First-principles data

| formula | space group | functional | result |
|---|---|---|---|
| Ni₂InSe₃ (nickel indium selenide) | P3̄m1 | r²SCAN | average Bader volume per Ni atom 11.9 Å3; average Bader volume per In atom 20.4 Å3; average Bader volume per Se atom 23.3 Å3 |
| YCoCuSi₂ (yttrium cobalt copper silicide) | I4̄m2 | r²SCAN | average Bader volume per Y atom 14.5 Å3; average Bader volume per Co atom 14.1 Å3; average Bader volume per Cu atom 13.8 Å3; average Bader volume per Si atom 16.9 Å3 |
| Ca-Mg-Cu compound Ca₃Mg₂Cu₇ | R3̄m | r²SCAN | average Bader volume per Ca atom 14.3 Å3; average Bader volume per Mg atom 7.2 Å3; average Bader volume per Cu atom 21.9 Å3 |
| U-Np-Ga compound UNpGa | P1̄ | r²SCAN | average Bader volume per U atom 21.0 Å3; average Bader volume per Np atom 19.7 Å3; average Bader volume per Ga atom 18.9 Å3 |
| Ba-La-Zn compound BaLaZn₄ | Imm2 | r²SCAN | average Bader volume per Ba atom 27.2 Å3; average Bader volume per La atom 25.6 Å3; average Bader volume per Zn atom 23.2 Å3 |
| Sc-Ag-Au compound ScAgAu₃ | Cm | r²SCAN | average Bader volume per Sc atom 10.3 Å3; average Bader volume per Ag atom 16.9 Å3; average Bader volume per Au atom 20.4 Å3 |
| Sc₄Ta₂Ge₃C₃ | C2/c | r²SCAN | average Bader volume per Sc atom 10.4 Å3; average Bader volume per Ta atom 13.7 Å3; average Bader volume per Ge atom 24.5 Å3; average Bader volume per C atom 14.8 Å3 |
| Yb-Pt compound Yb₅Pt₂ | C2/c | r²SCAN | average Bader volume per Yb atom 22.1 Å3; average Bader volume per Pt atom 38.1 Å3 |